Simulation summary

| formula | system | theory | quadrupole coupling eQVzz/h of ⁶⁹Ga [MHz] | field-gradient asymmetry η | net spin on the atom (in its Voronoi cell) [electrons] | net s spin on the atom (in its PAW sphere) [electrons] | net p spin on the atom (in its PAW sphere) [electrons] | net d spin on the atom (in its PAW sphere) [electrons] |
|---|---|---|---|---|---|---|---|---|
| GaN | Mn atom occupying a Ga lattice site paired with an interstitial H atom, charge 0, spin 5/2, about C3v symmetry, nucleus: Ga with 4 N at 1.94 to 1.99 Å, 4.46 Å from the atom with the most spin | HSE06 | 9.91 | 0.00 | 0.013 | 0.004 | 0.008 | 0.001 |